DFT results

With rev-vdW-DF2//r2SCAN+rVV10, we obtain for the removal of one surface atom as AlO(g) on initially bare Al(110), after adsorbing 13.3 O per nm² (0.90 nm² cell) (remark: not checked against measurements; a rebuilt layer, which a real surface needn't reach; an upper bound) a minimum removal energy over the sites sampled, any ligands coming from the surface of 6.53 eV.

Calculations on the removal of one surface atom as H2O(g) on rearranged form of amorphous SiO2 with OH, after adsorbing 4.1 HF per nm² (1.45 nm² cell) with r2SCAN+rVV10 (remark: not checked against measurements; a rebuilt layer, which a real surface needn't reach; an upper bound; one patch of a glass that a learned potential made) yield a minimum removal energy over the sites sampled, any ligands coming from the surface of 0.70 eV.

Calculations on the removal of one surface atom as H2O(g) on rearranged form of amorphous Al2O3 with OH, after adsorbing 1.8 HCl per nm² (1.11 nm² cell) with r2SCAN+rVV10 (remark: not checked against measurements; a rebuilt layer, which a real surface needn't reach; an upper bound; one patch of a glass that a learned potential made) yield a minimum removal energy over the sites sampled, any ligands coming from the surface of 1.10 eV.

Calculations on the removal of one surface atom as Ru(g) on Br/Ru(0001) with 5.3 Br atoms nm⁻² adsorbed on the originally clean surface (cell area 0.76 nm²) with RPBE//r2SCAN+rVV10 (remark: not checked against measurements; an upper bound) yield a minimum removal energy over the sites sampled, any ligands coming from the surface of 7.17 eV.

Calculations on the removal of one surface atom as CuBr(g) on Br/Cu(111) with 1.5 Br atoms nm⁻² adsorbed on the originally clean surface (cell area 0.66 nm²) with rev-vdW-DF2//r2SCAN+rVV10 (remark: not checked against measurements; an upper bound) yield a minimum removal energy over the sites sampled, any ligands coming from the surface of 4.03 eV.

Calculations on the removal of one surface atom as H2O(g) on HF-dosed hydroxylated m-HfO2(001), 7.6 bridging OH/nm² before dosing and 0.9 HF/nm² adsorbed (cell area 1.05 nm²) with HSE06//r2SCAN+rVV10 (remark: not checked against measurements; an upper bound) yield a minimum removal energy over the sites sampled, any ligands coming from the surface of 1.16 eV.

With HSE06//r2SCAN+rVV10, we obtain for the removal of one surface atom as SiF2(g) on Si(100)-p(2×2) + 10.2 F/nm², adsorbed on the bare buckled-dimer surface (cell area 1.18 nm²) (remark: not checked against measurements; a rebuilt layer, which a real surface needn't reach; an upper bound) a minimum removal energy over the sites sampled, any ligands coming from the surface of 2.77 eV.

With rev-vdW-DF2//r2SCAN+rVV10, we obtain for the removal of one surface atom as Ru(g) on RuAl(110) slab, initially bare, with N surface coverage of 16.0 atoms per square nanometre (cell area 1.00 nm²) (remark: not checked against measurements; a rebuilt layer, which a real surface needn't reach; an upper bound; r2SCAN+rVV10's magnetism here may be an artefact) a minimum removal energy over the sites sampled, any ligands coming from the surface of 7.57 eV.

Calculations on the removal of one surface atom as GeCl2(g) on initially bare Ge(100), with buckled dimers (p(2×2)), after adsorbing 6.3 Cl per nm² (1.28 nm² cell) with HSE06//r2SCAN+rVV10 (remark: not checked against measurements; an upper bound) yield a minimum removal energy over the sites sampled, any ligands coming from the surface of 3.20 eV.

Calculations on the removal of one surface atom as SiCl3(g) on initially bare Si0.5Ge0.5(100), with buckled dimers (p(2×2)), after adsorbing 4.9 HCl per nm² (1.23 nm² cell) with RPBE//r2SCAN+rVV10 (remark: not checked against measurements; a rebuilt layer, which a real surface needn't reach; an upper bound; one random arrangement of the alloy) yield a minimum removal energy over the sites sampled, any ligands coming from the surface of 2.06 eV.

Calculations on the removal of one surface atom as NiF2(g) on NiAl(110) slab, initially bare, with F surface coverage of 26.0 atoms per square nanometre (cell area 0.92 nm²) with r2SCAN+rVV10 (remark: not checked against measurements; a rebuilt layer, which a real surface needn't reach; an upper bound) yield a minimum removal energy over the sites sampled, any ligands coming from the surface of 6.82 eV.

With r2SCAN+rVV10, we obtain for the removal of one surface atom as TiF4(g) on initially clean rutile TiO2(110) with 2.6 O atoms per nm² each replaced by 2 F atoms (cell area 1.15 nm²) (remark: not checked against measurements; an upper bound; sensitive to the slab's thickness) a minimum removal energy over the sites sampled, any ligands coming from the surface of 5.10 eV.

Calculations on the removal of one surface atom as SiCl4(g) on β-Si3N4(0001) with 6.0 NH2 and 6.0 NH per nm², after adsorbing 4.0 HCl per nm² (1.50 nm² cell) with RPBE//r2SCAN+rVV10 (remark: not checked against measurements; an upper bound) yield a minimum removal energy over the sites sampled, any ligands coming from the surface of 2.04 eV.

With RPBE//r2SCAN+rVV10, we obtain for the removal of one surface atom as PtBr2(g) on Br/Pt(111) with 5.0 Br atoms nm⁻² adsorbed on the originally clean surface (cell area 0.80 nm²) (remark: not checked against measurements; an upper bound) a minimum removal energy over the sites sampled, any ligands coming from the surface of 2.81 eV.

Calculations on the removal of one surface atom as ZnF2(g) on rearranged configuration of a-InGaZnO4 with surface OH after HF adsorption at 6.9 molecules/nm² (cell area 1.16 nm²) with RPBE//r2SCAN+rVV10 (remark: not checked against measurements; a rebuilt layer, which a real surface needn't reach; an upper bound; one patch of a glass that a learned potential made) yield a minimum removal energy over the sites sampled, any ligands coming from the surface of 1.33 eV.

With rev-vdW-DF2//r2SCAN+rVV10, we obtain for the removal of one surface atom as Ta(g) on bare cubic TaN(100) (cell area 0.77 nm²) (remark: not checked against measurements; an upper bound) a minimum removal energy over the sites sampled, any ligands coming from the surface of 9.18 eV.

With r2SCAN+rVV10, we obtain for the removal of one surface atom as Si(g) on 4H-SiC(0001), with one H on each top Si atom, after adsorbing 1.0 O per nm² (0.98 nm² cell) (remark: not checked against measurements; an upper bound; on the hexagonally stacked one of this polytype's two terraces) a minimum removal energy over the sites sampled, any ligands coming from the surface of 11.63 eV.

With rev-vdW-DF2//r2SCAN+rVV10, we obtain for the removal of one surface atom as TiCl(g) on rearranged form of bare C54-TiSi2(001), after adsorbing 3.8 Cl per nm² (cell area 1.57 nm²) (remark: not checked against measurements; a rebuilt layer, which a real surface needn't reach; an upper bound) a minimum removal energy over the sites sampled, any ligands coming from the surface of 6.06 eV.

With rev-vdW-DF2//r2SCAN+rVV10, we obtain for the removal of one surface atom as GaCl3(g) on rearranged form of bare β-Ga2O3(010), after adsorbing 15.3 HCl per nm² (1.37 nm² cell) (remark: not checked against measurements; a rebuilt layer, which a real surface needn't reach; an upper bound) a minimum removal energy over the sites sampled, any ligands coming from the surface of 1.37 eV.

Calculations on the removal of one surface atom as NH3(g) on AlN(10-10), with one NH2 on each top Al and one H on each top N, after adsorbing 2.2 HF per nm² (cell area 0.93 nm²) with HSE06//r2SCAN+rVV10 (remark: not checked against measurements; an upper bound) yield a minimum removal energy over the sites sampled, any ligands coming from the surface of 2.48 eV.

Calculations on the removal of one surface atom as GaCl3(g) on GaAs(110) slab, initially bare, with Cl surface coverage of 5.9 atoms per square nanometre (cell area 1.35 nm²) with r2SCAN+rVV10 (remark: not checked against measurements; a rebuilt layer, which a real surface needn't reach; an upper bound) yield a minimum removal energy over the sites sampled, any ligands coming from the surface of 3.83 eV.

Calculations on the removal of one surface atom as InBr(g) on previously adsorbate-free (110) face of InP loaded with 2.0 HBr per square nanometer (cell area 1.47 nm²) with RPBE//r2SCAN+rVV10 (remark: not checked against measurements; an upper bound) yield a minimum removal energy over the sites sampled, any ligands coming from the surface of 1.59 eV.

With HSE06//r2SCAN+rVV10, we obtain for the removal of one surface atom as H2O(g) on hydroxylated wurtzite ZnO(0001), with 5.6 bridging OH per nm², after adsorbing 3.7 HCl per nm² (1.08 nm² cell) (remark: not checked against measurements; a rebuilt layer, which a real surface needn't reach; an upper bound; the polar slab has an unscreened field) a minimum removal energy over the sites sampled, any ligands coming from the surface of 1.06 eV.